| Compound | Case | Theory | Remark | Short lattice constant of the pseudocubic cell [Å] | Middle pseudocubic lattice parameter [Å] | Largest pseudocubic lattice parameter [Å] |
|---|---|---|---|---|---|---|
| antipolar o-Hf$_{0.5}$Zr$_{0.5}$O$_2$ (Pbca) with 6.25% Sc cation substitution compensated by 1.56% vacancies on the O sublattice | lattice-matched to the polar phase's (111) plane under +1% biaxial strain, own minimum-energy orientation, cation disorder from a single Hf$_{15}$Zr$_{15}$Sc$_2$O$_{63}$ SQS | r2SCAN | not checked against measurements | 5.052 | 5.118 | 5.262 |